## In3Al2N2P3 in R3m, +2.4% uniaxial strain along [1-100], other dimensions held
r2SCAN+D4 results
E(ε) − E(0): 5.307 meV atom⁻¹
uniaxial tensile stress (negative in compression): 3.739 GPa

## orthorhombic CuGeO3 in Pmma, -0.5% biaxial strain in the (001) plane
MACE-MPA-0+D3(BJ) (machine-learned potential) results
remark: not the ground state
E(ε) − E(0): 0.272 meV atom⁻¹
average in-plane stress (tensile positive): -0.727 GPa

## TiO₂-B, +1% uniaxial deformation along [010]
TM results
E(ε) − E(0): 0.821 meV atom⁻¹
uniaxial tensile stress (negative in compression): 2.481 GPa

## MgPb₃SnS₅ (magnesium lead tin sulfide) in R3m, No. 160, uniaxial [0001] strain of -3.6%, laterally clamped
r2SCAN+SOC results
E(ε) − E(0): 9.852 meV atom⁻¹
uniaxial tensile stress (negative in compression): -3.641 GPa

## rock-salt TaC in Fm-3m, +3% uniaxial strain along [110]
HSE results
remark: doubtful
E(ε) − E(0): 15.65 meV atom⁻¹

## Pt8NiPd in P4/m, -0.8% biaxial strain in the (001) plane
EAM (force field) results
E(ε) − E(0): 1.440 meV atom⁻¹
average in-plane stress (tensile positive): -2.001 GPa

## B₆P₂AsSb₃ in P3m1, No. 156, biaxially strained by -2.4% in the (101̄0) plane, cell otherwise fixed
r2SCAN+rVV10 results
E(ε) − E(0): 19.83 meV atom⁻¹
average in-plane stress (tensile positive): -9.215 GPa

## w-BN in P63mc, -2.4% uniaxial strain along [1-100]
r²SCAN results
E(ε) − E(0): 10.83 meV atom⁻¹
uniaxial tensile stress (negative in compression): -24.19 GPa

## Sc2InAlN4 in Pm, +1.5% biaxial strain in the (010) plane, other dimensions held
r²SCAN results
E(ε) − E(0): 5.835 meV atom⁻¹
average in-plane stress (tensile positive): 4.798 GPa

## BaNiO₃ (barium nickel oxide) in P6₃mc, No. 186, (0001) plane strained biaxially by +2%
r²SCAN results
remark: doubtful
E(ε) − E(0): 7.069 meV atom⁻¹
average in-plane stress (tensile positive): 4.105 GPa

## pyrite PdSe₂, (001) plane strained biaxially by +0.75%
optB86b-vdW results
E(ε) − E(0): 0.520 meV atom⁻¹
average in-plane stress (tensile positive): 0.667 GPa

## wurtzite InSb in P63mc, +1.5% uniaxial strain along [0001], other dimensions held
DFT-LDA results
E(ε) − E(0): 2.143 meV atom⁻¹
uniaxial tensile stress (negative in compression): 1.339 GPa

## Ca3Cu2Zn2P4 in P-3m1, -4.5% uniaxial strain along [0001]
WC results
E(ε) − E(0): 12.13 meV atom⁻¹
uniaxial tensile stress (negative in compression): -4.693 GPa

## Ba₄Ge₃O₁₀ in I4/mmm, No. 139, uniaxial [110] strain of +1.5%, laterally clamped
GGA-PBEsol results
E(ε) − E(0): 2.474 meV atom⁻¹
uniaxial tensile stress (negative in compression): 3.981 GPa

## Pb₅SnS₄Se₂ in P3̄m1, No. 164, (112̄0) plane strained biaxially by -1.2%
r2SCAN+rVV10 results
E(ε) − E(0): 2.683 meV atom⁻¹
average in-plane stress (tensile positive): -1.358 GPa

## Zn₂SnSiN₄ in I4̄, No. 82, biaxially strained by +2% in the (001) plane, cell otherwise fixed
r²SCAN results
E(ε) − E(0): 10.93 meV atom⁻¹
average in-plane stress (tensile positive): 7.123 GPa

## Ga2O3 in R3m, -1.5% biaxial strain in the (0001) plane, other dimensions held
optB88-vdW results
E(ε) − E(0): 7.372 meV atom⁻¹
average in-plane stress (tensile positive): -7.512 GPa

## 6H-SiC in P63mc, +3% biaxial strain in the (11-20) plane, other dimensions held
r²SCAN results
E(ε) − E(0): 32.90 meV atom⁻¹
average in-plane stress (tensile positive): 16.02 GPa

## SrCa₂As₂ (strontium calcium arsenide) in P3̄m1, No. 164, (0001) plane strained biaxially by -2.4%
mBEEF results
E(ε) − E(0): 10.61 meV atom⁻¹
average in-plane stress (tensile positive): -2.045 GPa

## CdSnAsSb in R3m, +4.5% uniaxial strain along [0001], other dimensions held
PET-OMat-S (machine-learned potential) results
E(ε) − E(0): 10.70 meV atom⁻¹
uniaxial tensile stress (negative in compression): 2.087 GPa

## Zn₃SSeTe in Cm, No. 8, [001], [010] shear strain component = +2.25%
DFT-LDA results
E(ε) − E(0): 1.487 meV atom⁻¹
σ_shear: 0.948 GPa

## Si5C3Ge2 in I-4m2, +0.8% biaxial strain in the (001) plane
GFN1-xTB (tight binding) results
E(ε) − E(0): 1.277 meV atom⁻¹
average in-plane stress (tensile positive): 1.883 GPa

## K₂S₂O₅ in P2₁/m, No. 11, (001) plane strained biaxially by -0.75%
r²SCAN results
E(ε) − E(0): 0.372 meV atom⁻¹
average in-plane stress (tensile positive): -0.457 GPa

## GaS (gallium sulfide) in R3̄m, No. 166, -0.5% uniaxial deformation along [0001]
rev-vdW-DF2 results
E(ε) − E(0): 0.141 meV atom⁻¹
uniaxial tensile stress (negative in compression): -0.199 GPa

## In₃BN₃P in P3m1, No. 156, (112̄0) plane strained biaxially by +2%
optB88-vdW results
E(ε) − E(0): 9.538 meV atom⁻¹
average in-plane stress (tensile positive): 4.843 GPa

## InGa₄P₂As₃ in R3m, No. 160, (0001) plane strained biaxially by +1.2%
r2SCAN+rVV10+SOC results
E(ε) − E(0): 3.389 meV atom⁻¹
average in-plane stress (tensile positive): 1.964 GPa

## SrCaZrPbO₆ in R3, No. 146, -0.8% uniaxial deformation along [11̄00]
r²SCAN results
E(ε) − E(0): 0.512 meV atom⁻¹
uniaxial tensile stress (negative in compression): -1.463 GPa

## Al₂GeSe in I4̄2d, No. 122, (001) plane strained biaxially by +1%
DFT-LDA results
E(ε) − E(0): 1.274 meV atom⁻¹
average in-plane stress (tensile positive): 0.903 GPa

## In₂GaAsSb₂ in P3m1, No. 156, (0001) plane strained biaxially by -0.75%
SG4 results
E(ε) − E(0): 1.123 meV atom⁻¹
average in-plane stress (tensile positive): -0.764 GPa

## rock-salt HfN in Fm-3m, -1.2% uniaxial strain along [111]
PET-MAD-S 1.6 (machine-learned potential) results
E(ε) − E(0): 1.387 meV atom⁻¹
uniaxial tensile stress (negative in compression): -3.004 GPa

## Cs₂PbCl₂At₂ in I4/mmm, No. 139, -1% uniaxial deformation along [110]
r²SCAN results
E(ε) − E(0): 0.334 meV atom⁻¹
uniaxial tensile stress (negative in compression): -0.236 GPa

## Sc₂CS in R3m, No. 160, (0001) plane strained biaxially by +2%
vdW-DF results
E(ε) − E(0): 10.23 meV atom⁻¹
average in-plane stress (tensile positive): 5.191 GPa